Calculated properties

SCAN gives the (1 0 0) facet of BaClBr (P4/nmm) (film thickness 4.9 Å) a CBM depth below vacuum of 1.9 eV.
PET-OMat-S (machine-learned potential) gives a neutral C vacancy (next to 3 Si and 1 W) in WSiC2 (P63mc) (32-atom cell, from the pure elements) an E_form of 1.5 eV.
DFT (PBE) gives Ge₃Si₂C₃ (P3m1) a calculated E_g of 0.0 eV.
HSE06@PBE predicts that the (1 1 0) facet of cubic aluminium arsenide (film thickness 12.2 Å) has a calculated E_g of 1.7 eV. Experimentally, bulk AlAs (zincblende, F-43m) has a band gap of 2.15 eV (300 K, indirect).